Calculated properties

Si(111) surface with all other sites capped by H, band of the symmetric Si-Cl stretch of Cl bonded to Si (mixed with the Si-Si stretch of SiH bonded to two Cl and Si; one mode per cell) at the reacting site after the step SiHCl3(g) → SiHCl2* + Cl* (at two neighbouring top atoms (bare Si and bare Si)), in-plane cell area of 1.2 nm² by rev-vdW-DF2 (remark: not checked against measurements; the product may have lower forms) => per-cell infrared absorption intensity for light polarized normal to the surface 25 km/mol
pristine β-Si3N4(0001), band of the antisymmetric C-H stretch of CH3 bonded to N (the 3rd highest in wavenumber of 3 such; one mode per cell) at the reacting site after the step SiMe3(NMe2) → SiMe3* + NMe2*, in-plane cell area of 1.5 nm² by GGA-PBEsol (remark: not checked against measurements; the product may have lower forms; rough, from few k-points) => IR intensity per cell summed over both in-plane directions 100 km/mol
dried amorphous SiO2, with strained, exposed Si and 1.4 free OH per nm², band of the bend of OH bonded to Si (one mode per cell) at the reacting site before the step O-H* + HfCl4 → O-HfCl3* + HCl, 1.5 nm² cell by GGA-PBEsol (remark: not checked against measurements; one small patch, and a learned potential made the glass; rough, from few k-points) => IR intensity per cell summed over both in-plane directions 280 km/mol
clean Ru(0001), band of the antisymmetric W-F stretch of F bonded to Ru and W (one mode per cell) at the reacting site after the step WF5* → WF4* + F* (earlier: WF6 dissociates at its bond to F), in-plane cell area of 1.0 nm² by rev-vdW-DF2 (remark: not checked against measurements; the product may have lower forms) => per-cell infrared absorption intensity for light polarized normal to the surface 0.0 km/mol
clean Mo(110), band of the W-F stretch of F bonded to W (one mode per cell) at the reacting site before the step WF4* → WF3* + F* (earlier: WF6 dissociates at its bond to F, then the fragment gives F to the face), in-plane cell area of 1.1 nm² by r²SCAN+rVV10 (remark: not checked against measurements) => per-cell infrared absorption intensity for light polarized normal to the surface 38 km/mol
4H-SiC(0001), with one OH on each top Si atom, band of the bend of OH bonded to Si (mixed with the rock of CH3 bonded to N; the highest in wavenumber of 4 such; one mode per cell) at the reacting site after the step O-H* + Hf(NMe2)4 → O-Hf(NMe2)3* + HNMe2, 1.0 nm² cell by r²SCAN+rVV10 (remark: not checked against measurements; an idealized termination; the product may have lower forms) => per-cell infrared absorption intensity for light polarized normal to the surface 51 km/mol
amorphous InGaZnO4 with a surface OH density of 6.9 nm⁻², band of the O-H stretch of OH bonded to Ga and In (one mode per cell) at the reacting site before the step O-H* + O-AlMe2* → (O)2AlMe* + CH4 (earlier: AlMe3 monomer binds at O-H and loses Me as CH4), in-plane cell area of 1.2 nm² by r²SCAN+rVV10 (remark: not checked against measurements; one small patch, and a learned potential made the glass; noisy force constants) => per-cell infrared absorption intensity for light polarized normal to the surface 28 km/mol
hydroxylated monoclinic HfO2(-111), with 2.3 terminal OH and 2.3 bridging OH per nm², band of the Hf-O stretch of O bonded to two Hf (one mode per cell) at the reacting site after the step O-H* + O-HfCl3* → (O)2HfCl2* + HCl (earlier: HfCl4 binds at O-H and loses Cl as HCl), 1.3 nm² cell by GGA-PBEsol (remark: not checked against measurements; the product may have lower forms; less sure, as it couples to atoms that were held) => per-cell infrared absorption intensity for light polarized normal to the surface 19 km/mol
clean Ir(111), band of the C-C stretch of CH bonded to two C and Pt (the 2nd highest in wavenumber of 3 such; one mode per cell) at the reacting site after the step Pt(MeCp)Me3 → C9H15Pt* + H* (Pt(MeCp)Me3 dissociates at a C-H bond of the ring's methyl), in-plane cell area of 1.0 nm² by rev-vdW-DF2 (remark: not checked against measurements; the product may have lower forms) => per-cell infrared absorption intensity for light polarized normal to the surface 3.1 km/mol
hydroxylated α-Al2O3(1-102), with 4.1 terminal OH and 4.1 bridging OH per nm², band of the bend of OH bonded to Al (4 modes per cell) at the reacting site before the step O-H* + HfCl4 → O-HfCl3* + HCl, 1.2 nm² cell by rev-vdW-DF2 (remark: not checked against measurements) => per-cell infrared absorption intensity for light polarized normal to the surface 64 km/mol
OH/H-terminated AlN(10-10) (one OH on each surface Al, one H on each surface N), band of the bend of OH bonded to Al (mixed with the Al-O stretch of OH bonded to Al; one mode per cell) at the reacting site after the step O-H* + Hf(NMe2)4 → O-Hf(NMe2)3* + HNMe2, in-plane cell area of 0.9 nm² by rev-vdW-DF2 (remark: not checked against measurements; the product may have lower forms) => per-cell infrared absorption intensity for light polarized normal to the surface 18 km/mol
clean W(110), band of the Mo-O stretch of O bonded to Mo and two W (mixed with the symmetric W-O stretch of O bonded to Mo and two W; one mode per cell) at the reacting site after the step MoO2Cl2 → MoO2Cl* + Cl*, in-plane cell area of 1.1 nm² by GGA-PBEsol (remark: not checked against measurements; the product may have lower forms) => per-cell infrared absorption intensity for light polarized normal to the surface 0.0 km/mol
clean germanium (100) surface with p(2×2) dimer buckling, band of the Mo-O stretch of O bonded to Mo (one mode per cell) at the reacting site after the step MoO2Cl* → MoO2* + Cl* (earlier: MoO2Cl2 dissociates at its bond to Cl), in-plane cell area of 1.3 nm² by GGA-PBEsol (remark: not checked against measurements; the product may have lower forms; rough, from few k-points) => IR intensity per cell summed over both in-plane directions 960 km/mol
bare GaN(10-10) surface with no adsorbates, band of the antisymmetric N-C stretch of CH3 bonded to N (mixed with the rock of CH3 bonded to N; the higher in wavenumber of 2 such; 2 modes per cell) at the reacting site after the step Hf(NMe2)4 → Hf(NMe2)3* + NMe2*, in-plane cell area of 1.0 nm² by rev-vdW-DF2 (remark: not checked against measurements; the product may have lower forms) => per-cell infrared absorption intensity for light polarized normal to the surface 0.5 km/mol
clean Rh(111), band of the C-H stretch of CH3 bonded to C (mixed with the C-H stretch of CH2 bonded to C and two Rh; the higher in wavenumber of 2 such; one mode per cell) at the reacting site before the step Et* + H* → C2H6 (earlier: C2H6 dissociates at a bond to H), in-plane cell area of 1.0 nm² by GGA-PBEsol (remark: not checked against measurements) => per-cell infrared absorption intensity for light polarized normal to the surface 2.4 km/mol
zinc-blende ZnS(110) with 1 ML of H2S (one per surface Zn), one-third dissociated into SH and H, band of the S-H stretch of hydrogen-bonded SH2 bonded to Zn (the higher in wavenumber of 2 such; one mode per cell) at the reacting site after the step S-H* + SiMe3(NMe2) → S-SiMe3* + HNMe2, in-plane cell area of 1.2 nm² by GGA-PBEsol (remark: not checked against measurements; the product may have lower forms; rough, from few k-points) => IR intensity per cell summed over both in-plane directions 4100 km/mol